We ran PBE+D3(BJ) on InGaSe2 (Pm) and found that its average interlayer spacing is 8.150 Å.

When SnSSe (C2/m) is calculated with PBE+D3(BJ), the average interlayer spacing is 5.944 Å.

When ordered MoS1.5Se0.5 (C2/m) is calculated with PBE+D3(BJ), the average interlayer spacing is 6.128 Å.

When Bi4SeTe5 (P2/m) is calculated with PBE+D3(BJ), the average interlayer spacing is 10.11 Å.

When Li3AlGa2S6 (C2) is calculated with PBE+D3(BJ), the average interlayer spacing is 4.897 Å.

When Hf2TiS6 (C2/m) is calculated with r2SCAN+D3(BJ), the average interlayer spacing is 5.803 Å.

We ran PBE+D3(BJ) on CaCdBr4 (P2/m) and found that its average interlayer spacing is 6.302 Å.

We ran PBE+D3(BJ) on In3GaSe4 (Pm) and found that its average interlayer spacing is 8.207 Å.

When ordered HfSe1.5Te0.5 (Cm) is calculated with PBE+D3(BJ), the average interlayer spacing is 6.264 Å.

When Hf3SSe2Te3 (Cm) is calculated with PBE+D3(BJ), the average interlayer spacing is 6.340 Å.

When MoCrO5S (Pm) is calculated with PBE+D3(BJ), the average interlayer spacing is 5.160 Å.

When HfZrSSe3 (Pm) is calculated with PBE+D3(BJ), the average interlayer spacing is 6.002 Å.

When HfTiS2Se2 (Pm) is calculated with PBE+D3(BJ), the average interlayer spacing is 5.844 Å.

When ordered Bi2S0.5Se2.5 (Pm) is calculated with PBE+D3(BJ), the average interlayer spacing is 9.447 Å.

When Ta2S5 (C2/m) is calculated with PBE+D3(BJ), the average interlayer spacing is 5.427 Å.

We ran PBE+D3(BJ) on BiSbTe3 (P21/m) and found that its average interlayer spacing is 10.06 Å.

We ran rev-vdW-DF2 on ordered NiCl1.5Br0.5 (C2/m) and found that its average interlayer spacing is 5.826 Å.

We ran PBE+D3(BJ) on MgSn5O6 (Cm) and found that its average interlayer spacing is 4.695 Å.

We ran rev-vdW-DF2 on Ge2SSe (Pm) and found that its average interlayer spacing is 5.420 Å.

We ran PBE+D3(BJ) on HfSnSe3Te (Cm) and found that its average interlayer spacing is 6.219 Å.

When ordered NbW0.5Mo0.5S4 (Cm) is calculated with PBE+D3(BJ), the average interlayer spacing is 5.861 Å.

We ran PBE+D3(BJ) on TiSnS4 (C2/m) and found that its average interlayer spacing is 5.552 Å.

When ZrPtS2Se2 (Pm) is calculated with r2SCAN+D3(BJ), the average interlayer spacing is 5.950 Å.

When HfSn2S6 (C2/m) is calculated with PBE+D3(BJ), the average interlayer spacing is 5.808 Å.

When an ultrathin sheet of 1T-PtSe2 (P-3m1) (2 layers) is calculated with rev-vdW-DF2 (remark: doubtful), the average interlayer spacing is 5.206 Å.

When TiVS4 (P2/m) is calculated with PBE+D3(BJ), the average interlayer spacing is 5.555 Å.

We ran PBE+D3(BJ) on W2MoS5Se (Cm) and found that its average interlayer spacing is 6.084 Å.

When TiSn2S6 (C2/m) is calculated with r2SCAN+D3(BJ), the average interlayer spacing is 5.856 Å.

When Ga8Se7S (Cm) is calculated with PBE+D3(BJ), the average interlayer spacing is 7.912 Å.

When ordered Hf0.5Zr0.5SSe (P2/m) is calculated with PBE+D3(BJ), the average interlayer spacing is 5.937 Å.

We ran PBE+D3(BJ) on ordered Zr0.5Ti0.5Te2 (P2/m) and found that its average interlayer spacing is 6.418 Å.

We ran rev-vdW-DF2 on CrCl3 (C2/m) and found that its average interlayer spacing is 5.734 Å.